## HCO on the (0001) surface of ruthenium precovered with 9.8 CO species per nm², 1.02 nm² cell
rev-vdW-DF2 results
shortest bond from adsorbate C to surface Ru: 2.15 Å
shortest bond from adsorbate O to surface Ru: 2.07 Å
C-H bond length within the adsorbate: 1.11 Å
C-O bond length within the adsorbate: 1.29 Å